First-principles data

formula; space group; system; functional; remark; phonon frequency at 50% thermal conductivity accumulation [THz]; mean free path below which phonons carry 50% of the heat [nm]
zinc-blende ZnSe; F-43m; N on Se's site, charge -1, no free-carrier scattering, 1e20 defects/cm³, 300 K, relaxation-time approximation; r2SCAN + T-matrix and Boltzmann transport; "this method missed its lab check on dopants that give free carriers; the defect's scattering is probably a little low"; 1.3; 140